Task: estimate the DFT (r2SCAN) result for Pt substituting for Ru (13-fold site) in MoRu3Si2 (space group P4/mmm) (1 in 12).
Answer: DOS within ~0.4 eV of EF 0.345 states/eV per atom

Q: What does hybrid DFT (HSE06) give for a nickel tantalate(001) slab (space group P4₂/mnm) (4.5-Å-thick slab)?
A: The mean NN distance is 1.860 Å, the vertical distance between the film's topmost and bottommost nuclei is 4.146 Å and the closest atom–atom distance is 1.800 Å.